Simulation summary

Task: estimate the ωB97M-V/SMD//B3LYP-D4 result for the aqueous cleavage of the Si-O bond of Si(OSiH3)(OH)F-OSiH3 (a cluster model of SiO2) by HF2⁻ with NH4⁺ (3 further explicit waters, etchant at 1 mol/L, its parts already together, associative path) (remark: this method missed its lab check).
Answer: electronic energy of the reactant complex relative to the separated reactants -35.4 kJ/mol, electronic energy of the first transition state relative to the separated reactants (Si-F forms) -44.0 kJ/mol, electronic energy of the first intermediate relative to the separated reactants (adduct) -63.7 kJ/mol, electronic energy of the second intermediate relative to the separated reactants (adduct) -40.4 kJ/mol, electronic energy of the third transition state relative to the separated reactants (Si-O breaks) -29.5 kJ/mol and electronic energy of the product complex relative to the separated reactants -73.0 kJ/mol

Q: What does r2SCAN give for oxygen vacancy with 2 incorporated fluorine atoms near the interface of amorphous HfO2 on amorphous SiO2 (2.7 Å from interface 1 on the amorphous HfO2 side) (remark: one site in one model; not checked against measurements)?
A: The binding energy (positive if bound) relative to 2 free F atoms (charge +1 before and after) is 8.28 eV.

Task: estimate the DD-PBE0 on r²SCAN geometries result for an extra Ti atom in amorphous fluorosilicate glass (SiOF) with 7% F (q = 0 e, averaged over the simulation cells) (remark: not checked against measurements; the glass is a bond-switching model; charge or spin leaves the guest in some cells; a lower path may be missing).
Answer: barrier to migrate 10 Å from its lowest site 2.31 eV

Task: estimate the r2SCAN result for a periodically ordered alloy containing 1 Al_Ge per 16 Ge lattice sites in germanium (Ge) (Fd-3m, No. 227) (Ge15Al (F-43m), uncharged cell).
Answer: mean lattice constant a (of the host's cell) 5.694 Å

Task: estimate the ωB97M-V/SMD//B3LYP-D4 result for TS4 for the aqueous cleavage of the Si-O bond in the SiF3-OSiH3 cluster model of SiO2 by HF2⁻ (2 further explicit waters, etchant at 1 mol/L, associative path; at this point: Si-O breaks).
Answer: Si-O Wiberg bond order (bond to the leaving group) 0.03, intrinsic atomic orbital charge on the central Si 2.09 e and intrinsic atomic orbital charge on the leaving O -0.93 e

Q: What does HSE06 on r²SCAN geometries give for a Ga atom (bonded to 5 O; 3.42 Å from the defect) at interstitial H (charge -1; as H on metal; nearest metals Ga at 1.7 Å, Ga at 1.8 Å, Ga at 2.6 Å, Ga at 2.9 Å and Ga at 3.2 Å) in amorphous Ga2O3 (remark: such values missed their lab check; a learned potential made the glass; usually not the lowest form at this charge)?
A: The quadrupole coupling C_Q of ⁷¹Ga is 18.7 MHz.

Q: What does RPBE on r²SCAN geometries give for one impact of a neutral 25 eV Ar atom on bare MgO(100) surface (incident along the normal, on a line that passes 0.62 Å from O at the top and 1.48 Å from Mg at the top, slab at 0 K, at the moment of the greatest force on the projectile) (remark: not checked against measurements; one trajectory, not a mean)?
A: The potential energy (relative to the slab at rest and the projectile far away) is 10.05 eV.

Task: estimate the rev-vdW-DF2 result for NiCp(NO) adsorbed on Si-terminated NiSi2(111) precovered with 5.2 I per nm² (surface cell area 1.15 nm²) (remark: an adsorbed state may be short-lived).
Answer: net Bader charge on the adsorbate -0.98 e, work function change on adsorption -0.33 eV and highest harmonic wavenumber of the adsorbate 3169 cm-1

Task: estimate the r2SCAN result for a Ga atom (bonded to 4 O; 2.66 Å from the defect) at an O vacancy holding two H (charge +2; as one H on metal and a hydroxyl; the missing O was bonded to 3 Ga; nearest metals Ga at 1.9 Å, Ga at 1.9 Å, Ga at 3.1 Å, Ga at 3.8 Å and Ga at 3.9 Å) in In-Ga-O in the amorphous phase (In:Ga at. ratio 1:5) (remark: such values missed their lab check; a learned potential made the glass).
Answer: quadrupole coupling C_Q of ⁷¹Ga 16.3 MHz and field-gradient asymmetry η 0.75

Q: What does B3LYP-D4/C-PCM with 12 explicit outer waters give for [Ce(C4H2O4)(H2O)8]⁺(aq) (capped square antiprismatic, doublet, ligand bound by 1 carboxyl O; ligand, in any protonation state: maleate)?
A: The mean bond length from Ce to the ligand's carboxyl O is 2.456 Å, the mean bond length from Ce to water is 2.634 Å, the number of hydrogen bonds donated to the outer waters is 10 and the number of hydrogen bonds accepted from the outer waters is 6.

Task: estimate the PBEsol result for H diffusion along the coincidence interface of Cu(111) with Ta-terminated trigonal Ta2N(0001) (13:9 coincidence cell, rotation angle 13.9°, Ta2N strained by -1.2% and -1.2%) (remark: the same calculation in r2SCAN missed its lab check; an idealized interface).
Answer: migration barrier of the interstitial H (along [-101]) 0.51 eV and migration barrier of the interstitial H (along [1-21]) 0.51 eV

Q: What does r²SCAN on HSE06 geometries give for Ga on Zr's site in monoclinic ZrO2 (P21/c) (charge 0, spin 1/2, about C1 symmetry, nucleus: Zr with 7 O at 2.03 to 2.28 Å, 2.28 Å from the atom with the most spin) (remark: a lower, rearranged state exists)?
A: The net spin on the atom (in its Voronoi cell) is -0.012 electrons.

Task: estimate the LAK on r²SCAN geometries result for GaAlAs2:Si (P-4m2, [Si] = 6.8×10²⁰ cm⁻³, 6.25% of Ga sites) (long-range-ordered alloy, regularly spaced neutral dopants, constrained to the pristine r2SCAN cell, no SO coupling) (remark: not checked against measurements).
Answer: shift on doping of the lowest level into which the conduction band edge splits -0.228 eV, spectral weight of the lowest level into which the conduction band edge splits 38 %, shift on doping of the second-lowest level into which the conduction band edge splits -0.073 eV, spectral weight of the second-lowest level into which the conduction band edge splits 47 %, shift on doping of the third-lowest level into which the conduction band edge splits 0.083 eV and spectral weight of the third-lowest level into which the conduction band edge splits 9 %

Q: What does r²SCAN molecular dynamics give for the recoil ejection of Si from the surface of Si(111), with one H on each top Si atom, then modified (added HCl: 2.6 per nm²) (kick along the outward normal to the Si atom and not to its ligands, which has 1 Si-Si and 3 Si-Cl bonds to the surface or its ligands and lies 0.82 Å below the highest atom, 1.15 nm² cell at 0 K, one trajectory after a recoil of 4.707 eV, the departing fragment being the kicked atoms with any ligands that hung on them, less any that have broken away)?
A: The magnetic moment within the departing fragment's atomic spheres (at 49.21 fs) is 0.51 μB.

Task: estimate the r²SCAN+rVV10 result for the band of the Si-N stretch of NH2 bonded to Hf and Si (2 modes per cell) at the reacting site after the step N-HfCl(NH2)2* + NH3 → N-Hf(NH2)3* + HCl (earlier: HfCl4 binds at N-H and loses Cl as HCl, then NH3 replaces the grafted group's Cl with NH2, releasing HCl (twice)) on (0001)-oriented β-Si3N4 with 6.0 NH2 and 6.0 NH surface species per nm² (cell area 1.5 nm²) (remark: the product may have lower forms; less sure, as it couples to atoms that were held).
Answer: share of the named motion in the band 75 %

Task: estimate the r2SCAN result for an O atom (bonded to 3 Ga; 3.20 Å from the defect) at interstitial H (charge -1; as H on metal; nearest metals Zn at 1.6 Å, Ga at 1.8 Å, Ga at 2.6 Å, Ga at 3.2 Å and In at 3.2 Å) in amorphous 1:2:1 indium-gallium-zinc oxide (remark: not checked against measurements; a learned potential made the glass; usually not the lowest form at this charge; includes a lasting rearrangement of the glass; without the cell's charged background, about 0.2 eV higher per unit of positive charge; with the core hole its sign may differ).
Answer: initial-state O 1s binding-energy shift (relative to its element's mean in the defect-free film) -0.26 eV and initial-state O 1s binding-energy shift (relative to the same atom without the defect) -0.12 eV

Task: estimate the HSE06 result for a Ni dopant on a Si site (Ni_Si) in zinc-blende silicon carbide (3C polytype, charge -1, spin 3/2, about Td symmetry, nucleus: C with 4 Si at 1.88 to 1.90 Å, 4.76 Å from the atom with the most spin, mean of 12 alike).
Answer: isotropic ¹³C hyperfine coupling a 3.46 MHz, axial ¹³C hyperfine coupling b (A∥ = a + 2b) 0.70 MHz, net spin on the atom (in its Voronoi cell) 0.017 electrons, net s spin on the atom (in its PAW sphere) 0.002 electrons and net p spin on the atom (in its PAW sphere) 0.009 electrons

Q: What does HSE06 on r²SCAN geometries give for an O atom (bonded to 2 Ga and 1 Zn at 1.83 to 2.04 Å) in amorphous Ga-Zn oxide (Ga:Zn = 5:1) (defect-free, quenched sample 6) (remark: such values missed their lab check; a learned potential made the glass)?
A: The quadrupole coupling C_Q of ¹⁷O is 5.98 MHz.

Task: estimate the harmonic transition-state theory on RPBE//rev-vdW-DF2 result for the reaction Si2H6* → 2 SiH3* on Co/Si-terminated CoSi(100) precovered with 3.2 Me-amd per nm² (1.56 nm² cell, Me-amd: N,N'-dimethylacetamidinate) (remark: it may split as it lands; the layer has a lower arrangement that the search missed; the saddle has no imaginary mode on a rigid slab; the reactant is unbound in this method, so this means little).
Answer: log10 of the forward rate constant in s⁻¹ (200 °C) 8.4, log10 of the forward rate constant in s⁻¹ (300 °C) 9.2 and log10 of the forward rate constant in s⁻¹ (400 °C) 9.7

Q: What does r2SCAN give for silicon on the carbon site near the interface of SiO2 with the polar faces of 4H-SiC (model 3) (6.4 Å from the SiO2/4H-SiC(0001) interface (Si face, interface 1), on the SiC side, site bonded to 4 Si) (remark: one site in one model; the same calculation in HSE06 missed its lab check)?
A: The transition level above valence band of 4H-SiC (+1/0) is 0.13 eV.

Task: estimate the ωB97X-D3(BJ) result for the gas-phase protolysis TiCl3F + HF → TiCl2F2 + HCl.
Answer: activation entropy at 298 K and 1 bar (from separated reactants, singlet path) -139.2 J/(mol K) and zero-point contribution to the activation enthalpy (from separated reactants, singlet path) -3.4 kJ/mol

Task: estimate the r2SCAN result for monoclinic (P21/c) ZrO2 with Sr on 6.25% of the cation sites and compensating vacancies on 3.12% of the O sites (clamped to the polar phase's (001) plane at -2% biaxial strain, in its own lowest orientation, one quasi-random Zr30Sr2O62 cell) (remark: not checked against measurements).
Answer: energy relative to the polar Pca21 film -0.1 meV per formula unit

Q: What does PBEsol on r²SCAN geometries give for Cr on Ti's site in TiC (Fm-3m)?
A: The magnetic moment of Cr is 0 μB.

Task: estimate the r²SCAN molecular dynamics result for the recoil ejection of WO from the surface of W(110) surface with θ_O = 0.5 ML in threefold hollow sites and (2×1) order (collective kick of the WO unit (shared ligands in) along the surface normal, outward, 10 W–W and 2 O–W bonds to the surface, W at −1.20 Å relative to the highest atom, 1.13 nm² cell, 0 K, one 10.74 eV trajectory, departing species = kicked atoms with ligands that went along, minus any shed).
Answer: magnetic moment within the departing fragment's atomic spheres (at 16.56 fs) 0.00 μB, magnetic moment within the departing fragment's atomic spheres (at 34.41 fs) 0.00 μB, magnetic moment within the departing fragment's atomic spheres (at 58.41 fs) 2.30 μB, magnetic moment within the departing fragment's atomic spheres (at 82.41 fs) 3.38 μB, magnetic moment within the departing fragment's atomic spheres (at 112.41 fs) 3.24 μB and magnetic moment within the departing fragment's atomic spheres (at 151.41 fs) 4.22 μB

Q: What does r²SCAN+rVV10 give for the reaction P=O + H2 → P(H)-OH of one molecule with one P=O bond in P2O5-SiO2 glass with an atomic ratio Si:P of 8:1 (model composition Si32P4O74) (at one 1.45 Å bond picked as typical, with the attacked P bonded to O at 1.45, O at 1.57, O at 1.58 and O at 1.58 Å, and the double bond's O to 1 P, before the molecule comes) (remark: the glass is a bond-switching model)?
A: The Bader charge of the attacked P is 3.74 e and the Bader charge of the double bond's O is -1.45 e.

Task: estimate the RPBE result for a regular Si-O bond near the interface of SiO2-covered Si0.5Ge0.5(001) strained to the Si lattice constant (0.8 Å into the amorphous SiO2 from interface 1, total charge 0, reaction: Si-O + H2 → Si-H + H-O) (remark: one path at one site in one model; not checked against measurements).
Answer: energy of the initial state relative to the neutral site alone and H2 in the gas 0.15 eV, energy of the transition state relative to the neutral site alone and H2 in the gas 3.18 eV and energy of the final state relative to the neutral site alone and H2 in the gas 2.54 eV

Task: estimate the PBE0-D3(BJ) result for gaseous [IrCl(CO)2]2.
Answer: Ir-Cl distance (centre to ligand) 2.381 Å, Ir-C distance (centre to ligand) 1.834 Å and distance between the two central atoms 3.101 Å

Task: estimate the r²SCAN + Boltzmann transport result for AlLu2Ni2 (Immm, No. 71) (remark: this method missed its lab check).
Answer: phonon-limited resistivity at 295 K (along a) 10.4 μΩ cm, phonon-limited resistivity at 295 K (along b) 43.9 μΩ cm, phonon-limited resistivity at 295 K (along c) 22.5 μΩ cm and phonon-limited resistivity at 295 K (averaged over directions) 18.4 μΩ cm

Task: estimate the r2SCAN result for boron nitride (BN) (P6_3mc, No. 186) (WZ, [2-1-10] tension, other σ_ij = 0) (remark: past the first instability in r2SCAN).
Answer: strain energy (at 17.5% tensile strain) 355.1 meV/atom, strain energy (at 20% tensile strain) 436.2 meV/atom, strain energy (at 22.5% tensile strain) 518.8 meV/atom, strain energy (at 25% tensile strain) 601.2 meV/atom and strain energy (at 27.5% tensile strain) 682.1 meV/atom

Task: estimate the ωB97X-D3(BJ) result for the gas-phase reaction Si(CH3)3(N(CH3)2) + SiH3NHSiH3 → Si(CH3)3(N(SiH3)2) + HN(CH3)2 (second reactant: a molecular model of an imide bridge; surface modeled: silicon nitride).
Answer: reaction entropy at 298 K and 1 bar -14.3 J/(mol K)

Q: What does HSE06 on r²SCAN geometries give for an O atom (bonded to 2 In and 1 Ga; to 1 In and 2 Ga without the defect; 1.91 Å from the defect) at an O vacancy (charge +2; the missing O was bonded to 2 In and 2 Ga; nearest metals In at 2.0 Å, Ga at 2.3 Å, Ga at 2.4 Å, In at 2.5 Å and In at 3.5 Å) in In-Ga-O in the amorphous phase (In:Ga at. ratio 1:2) (remark: such values missed their lab check; a learned potential made the glass)?
A: The quadrupole coupling C_Q of ¹⁷O is 5.54 MHz.

Q: What does r²SCAN ΔSCF on HSE06 geometries give for a Si atom (bonded to 3 N at 1.60 to 1.68 Å; 2.1 Å from the defect's centre; 6.6 Å into the amorphous Si3N4 from the interface) at an N vacancy (charge 0; spin moment 1 μB; 6.2 Å into the amorphous Si3N4 from the interface) in a stack of SiO2 on Si3N4 (remark: atoms' shifts narrowly missed their lab check; one small model of the interface; the mean of any spin-split line; the frozen core made Si's shifts 12% too large in test molecules)?
A: The core-level Si 2p binding-energy shift (relative to the same atom without the defect) is -0.54 eV.